Calculations on Pt2Ni3CoAl6 in Amm2 with DFT (r2SCAN) yield a volume of 13 Å³/atom.
With DFT (PBEsol), we obtain for Y2Pt10In3Ga in Amm2 (on the lattice of Y2Pt10Al3Ga) a density of states within about 0.4 eV of the Fermi level of 0.274 states/eV per atom.
Calculations on Sc₂V₃Rh in R-3m with DFT (PBEsol) yield a density of states within about 0.2 eV of the Fermi level of 1.575 states/eV per atom, a shear modulus (Hill average) of 26.29 GPa, a Young's modulus (Hill average) of 74.40 GPa, an elastic constant C11 of 170.5 GPa, an elastic constant C12 of 127.9 GPa and an elastic constant C13 of 130.7 GPa.
Calculations on Ca₂NiLi₃Ga₄ in P-4m2 with rVV10 (remark: doubtful: it includes the strain energy of another functional's geometry) yield a formation energy of -0.3 eV/atom.
With mBEEF, we obtain for Pd2AuBi4 in R-3m (at 1 GPa) a density of states within about 0.2 eV of the Fermi level of 0.373 states/eV per atom.
With HSE06+D3(BJ), we obtain for SnP₂O₆F₂ in P-3 a calculated smallest direct gap of 6.891 eV.
Calculations on PtAl3 in P63/mmc with DFT (r2SCAN) (remark: doubtful) yield a density of states within about 0.2 eV of the Fermi level of 0.383 states/eV per atom.
With DFT (r2SCAN), we obtain for InHfZr₂N₄ in P2/m an elastic Debye temperature of 539.4 K.
With optPBE-vdW, we obtain for NbPtIn in P-62m a calculated band gap of 0.0 eV.
Calculations on ditantalum pentoxide (Ta₂O₅) in C2/m with hybrid DFT (HSE06) yield a calculated band gap of 4.7 eV. In the lab, Ta2O5 (phase not stated) shows a band gap of 4.0 eV (approximate).
Calculations on Ba₄Hf₃O₁₀ in I4/mmm (uniaxial strain ∥ [001]: -1%) with DFT (r2SCAN) yield a mean electron effective mass of 0.51 m_e.
Calculations on Bi₈Te₃ in R-3m with GFN1-xTB (tight binding) yield a volume of 32 Å³/atom.
Calculations on LiCa₄TaNb₂O₁₂ in I4/mmm with MACE-MPA-0 (machine-learned potential) yield a volume of 13 Å³/atom.
Calculations on YAg₂Zn in C2/c with DFT (PBEsol) yield a formation energy of -0.3 eV/atom.
Calculations on Sc2RuAu in Fm-3m (on the lattice of Sc2RuPd) with DFT (r2SCAN) yield an elastic constant C44 of 64.92 GPa, a Poisson's ratio (Hill average) of 0.399, a longitudinal speed of sound in a polycrystal of 4.750 km/s, a transverse speed of sound in a polycrystal of 1.948 km/s and an elastic Debye temperature of 255.4 K.
Calculations on C₁₀H₈Cl₂AgI₂N₂ in P-1 with HSE06+D3(BJ) (remark: doubtful: a missing or small moment may come from starting with too little spin, or none) yield a density of states within about 0.4 eV of the Fermi level of 0.102 states/eV per atom.